compound  symmetry  functional  result
MgLa2MoO6  R-3  PBEsol+SOC  average DOS within approximately ±0.2 eV of the Fermi level 0.444 states/eV per atom; max. atomic spin moment ms 1.471 Bohr magnetons; maximum absolute site-resolved orbital moment m_orb 0.124 Bohr magnetons
MgZrIrRh  P-42m  r2SCAN+rVV10  volume 16.1 A^3/atom